First-principles data

With optB88-vdW//rev-vdW-DF2, we obtain for the bimolecular surface reaction of MoF6 and SiH3 adsorbates to MoF5 and SiH3F adsorbates on the (110) face of molybdenum (remark: this method puts whole depositions too far uphill; an adsorbed state has a lower form, perhaps behind a barrier) a reaction energy (each species adsorbed separately) of -1.94 eV.